Computed values

Within rev-vdW-DF2, the band of the bend of OH bonded to B (mixed with the Si-O stretch of O bonded to B and Si; B-O stretch of O bonded to B and Si; the highest in wavenumber of 3 such; one mode per cell) at the reacting site before the step B-O-H* + Hf(NMe2)4 → B-O-Hf(NMe2)3* + HNMe2 (earlier: BCl3 binds at O-H and loses Cl as HCl, then H2O replaces the grafted group's Cl with OH, releasing HCl (twice)) on α-cristobalite SiO₂(101) surface with 4.9 single silanol groups per nm² (1.6 nm² cell) (remark: not checked against measurements) is found to have an integrated IR absorption intensity per cell, polarised along the surface normal of 61 km/mol.